{"compound": "Ag2Ni", "space_group": "P-3m1", "method": "WC", "volume [Å³ per atom]": 15}
{"compound": "MgZn5SiO8", "space_group": "Immm", "method": "SevenNet-0 (machine-learned potential)", "volume [Å³ per atom]": 10}
{"compound": "In2Al3As4Sb", "space_group": "Imm2", "method": "PET-OMat-S (machine-learned potential)", "volume [Å³ per atom]": 27}
{"compound": "Ta4W3Ru", "space_group": "Fmmm", "method": "MACE-MPA-0 (machine-learned potential)", "volume [Å³ per atom]": 17}